{"formula": "GeSe₂ glass", "case": "reaction Se-Se + H2 → Se-H + H-Se of one molecule with one Se-Se bond, at one 2.35 Å bond picked as typical, with the attacked Se bonded to 1 Se and 1 Ge, and the leaving Se to 1 Se and 1 Ge at an angle of 94° to the bond, in the product", "xc": "r2SCAN+rVV10", "remark": "a learned potential made the glass", "distance from the attacked Se to the leaving Se [Å]": 3.54, "distance from the attacked Se to the molecule's attacking H [Å]": 1.48, "distance from the molecule's attacking H to the transferred H [Å]": 4.49, "distance from the leaving Se to the transferred H [Å]": 1.48}